Computed values

- α-yttrium fluorosulfide, self-trapped hole polaron: r2SCAN polaron stabilization energy 0.07 eV, level position above the VBM 0.71 eV, strain energy of the distorted lattice 0.64 eV
- ZrO2 (P21/c), V migration by the interstitial mechanism, monoclinic, charge +2, unpaired electrons: 3: HSE06 migration energy barrier along the [1 0 1] direction 2.33 eV
- Zr2N2Se (P63/mmc), interstitial N: r²SCAN with HSE06 band edges N<sub>unpaired</sub> (q = +1) 0.00, N<sub>unpaired</sub> (q = 0) 1, N<sub>unpaired</sub> (q = -1) 0.00, N<sub>unpaired</sub> (q = -3) 0.00
- strontium gallium nitride (Sr<sub>3</sub>Ga<sub>3</sub>N<sub>5</sub>) (P-1), (100) face, top layer N, then 2 Sr, from the bulk band edges: r2SCAN ionization potential (IP) 3.19 eV
- titanium tin oxide (TiSnO<sub>4</sub>) (Cm), Nb-on-Ti substitution (Nb<sub>Ti</sub>), site 2a at 0.34 0 0.82: HSE06 (remark: further charges may be stable) (+/0) defect level above the top of the valence band 3.06 eV, (+/0) defect level below the bottom of the conduction band 0.61 eV
- niobium cobalt boride (NbCoB<sub>2</sub>) (Pnma), (101) face, top layer 2 Co, then 2 B: r2SCAN average surface stress (f<sub>xx</sub> + f<sub>yy</sub>)/2 (positive in tension) 2.8 N/m
- intermetallic CaMg<sub>2</sub>Bi<sub>2</sub> (P-3m1), H interstitial defect (H<sub>i</sub>): HSE06 (+/-) defect level above the top of the valence band 0.12 eV, (+/-) defect level below the bottom of the conduction band 1.00 eV
- strontium aluminum germanide (Sr<sub>3</sub>Al<sub>2</sub>Ge<sub>4</sub>) (C2/m), (20-1) face, top layer Sr, then Ge: r2SCAN work function φ 3.00 eV
- alpha-Al2O3 (R-3c), Ca on Al's site next to Zn on Al's site: PBE0 (remark: the host may rearrange around Ca_Al–Zn_Al(+2)) association energy (energy released on pairing) for (Ca<sub>Al</sub>-Zn<sub>Al</sub>)<sup>2+</sup> from Ca<sub>Al</sub><sup>+</sup> + Zn<sub>Al</sub><sup>+</sup> 0.77 eV
- BaF<sub>2</sub>O<sub>7</sub>Si<sub>2</sub>Y<sub>2</sub> (P-1), (001) face, top layer Y, then F: r2SCAN surface energy γ 1.36 J m-2
- HZO (Pc), vacancy–H complex (V<sub>Hf</sub>–H<sub>i</sub>), an ordered alloy: HSE06 (remark: the host may rearrange around v_Hf–H_i(0)) (0/-) defect level above the top of the valence band 1.63 eV, (0/-) defect level below the bottom of the conduction band 3.95 eV
- olivine-type Ca<sub>2</sub>Se<sub>4</sub>Si, Li-on-Ca substitution (Li<sub>Ca</sub>), site 4c at 0.23 0.25 0.48: r²SCAN+rVV10 with HSE06 band edges (remark: further charges may be stable) N<sub>unpaired</sub> (q = 0) 1, N<sub>unpaired</sub> (q = -1) 0.00